First-principles data

ordered Hf0.5Ti0.5O2 (space group P-421m, tetragonal), (100) surface, film thickness 4.7 Å / DFT-LDA / E_vac − E_CBM 4.4 eV